Simulation summary

According to G0W0@r2SCAN, monoclinic Al$_2$Si$_2$O$_7$ (C2/c, monoclinic) has a computed band gap by G0W0 of 8.88 eV.
According to DFT (r2SCAN), cuspidine-type Gd$_4$Ga$_2$O$_9$ (remark: the magnetic order is undecided) has a largest atomic moment of 6.86 μB, a magnetisation of 0.00 T and a lead of parallel spins over the best other order of -3 meV per magnetic atom.
According to DFT (PBEsol), the tetragonal MoSi (103) surface (P4/nmm, tetragonal) has a work function of 4.52 eV.
At the hybrid DFT (HSE06) level, orthorhombic MgAu$_2$(SO$_4$)$_4$ (Fdd2, orthorhombic) shows a net magnetic moment of 0.00 μB per atom.
At the DFT (r2SCAN) level, K3GdF6 (P21/c) shows a volume of 18.9 Å³ per atom.
According to DFT (r2SCAN), the orthorhombic Ba$_3$CaO$_4$ (031) surface (Amm2, orthorhombic) has a surface energy of 0.54 J/m².
At the DFT (r2SCAN) level, the monoclinic Y$_3$Zr$_2$N$_4$ (31$\bar{2}$) surface (C2/m, monoclinic) shows a surface energy of 1.26 J/m².
At the DFT (r2SCAN) level, Zr8Ge7MoO32 (I-4) shows a net magnetic moment of 0.00 μB per atom.
According to DFT (r2SCAN), cubic TlCu$_7$Sb$_8$F$_{48}$ (Fm$\bar{3}$m, cubic) has a density of 3.79 g/cm³, an energy above competing phases of 86 meV/atom and a cohesive energy of 3.62 eV/atom.
At the r2SCAN+rVV10 level, La2MgIn3 (Fmmm) shows a net magnetic moment of 0.00 μB per atom.
According to DFT (r2SCAN), the monoclinic YHf$_5$N$_6$ (131) surface (C2/m, monoclinic) has a surface energy of 1.57 J/m².
According to r2SCAN+rVV10, against HSE06's band edges, nickel on the gallium site (NiGa) in cubic InGa$_7$Sb$_8$ (F$\bar{4}$3m, cubic) has a defect's acceptor level, above the valence-band top of 0.13 eV and a defect's deepest level, from the nearer band edge of 0.13 eV.